DFT results

Calculations on tetragonal ordered In0.5Ga0.5N in P-4m2 with PBE0 (remark: doubtful: it includes the strain energy of another functional's geometry) yield a formation energy referenced to the F-43m phases of GaN and InN of 51.61 meV per atom.